Computed values

When interstitial H at the 90° Shockley partial in Si (Fd-3m) (Burgers vector 1/6⟨112⟩, line along ⟨110⟩, glide plane (111), core structure: glide set, with the double-period reconstruction, one defect per 15.4 Å of line) is calculated with HSE06 on r²SCAN geometries (remark: the same calculation in r2SCAN missed its lab check), the defect–dislocation binding energy at EF = EV + 0.09 eV, positive for attraction is 0.40 eV and the defect–dislocation binding energy at EF = EV + 0.97 eV, positive for attraction is 0.56 eV.